DFT results

monoclinic BiLaNa2Te4 (P2/m)
functional: LDA
remark: doubtful
mh* (harmonic average over directions): 0.349 m_e

tetragonal ZnMgSr (P4/nmm)
functional: PET-OMat-S (machine-learned potential)
softest optical mode frequency at q = 0 (negative if unstable): 68.38 cm-1

hexagonal InZr2N (P6_3/mmc), under biaxial strain of -1.5% in the (0001) plane
functional: r²SCAN
D(E) averaged from about 0.2 eV below to about 0.2 eV above EF: 0.384 states/eV per atom
strain energy per atom: 6.453 meV/atom
average in-plane stress (σxx + σyy)/2 (tensile > 0): -4.092 GPa

rhombohedral Al4Ni (R-3m)
functional: rev-vdW-DF2
atomic volume: 14.8 A^3/atom